First-principles data

Q: What does PBEsol on HSE06 geometries give for C on O's site next to Ti on Hf's site in HfZrO4 (space group Pc) (polar orthorhombic phase, Hf and Zr in alternate (001) planes, charge -1, spin 1/2, on the O site with 2 Hf and 1 Zr at a mean 2.11 Å, about C1 symmetry, nucleus: Ti with 1 C at 1.90 Å and 6 O at 2.06 to 2.42 Å, part of the defect, 1.9 Å from the atom with the most spin) (remark: not checked against measurements; this charge is never the stable one)?
A: The CQ(⁴⁷Ti) is -51.4 MHz.

Q: What does DD-PBE0 on HSE06 geometries give for a vanadium-for-titanium substitution in anatase TiO2 (space group I4_1/amd, tetragonal) (charge +2, spin 1/2, about C1 symmetry, nucleus: Ti with 6 O at 1.88 to 2.23 Å, 2.23 Å from the atom with the most spin) (remark: not checked against measurements; a lower, rearranged state exists; the sign means little, as η is near 1)?
A: The CQ(⁴⁷Ti) is 23.1 MHz.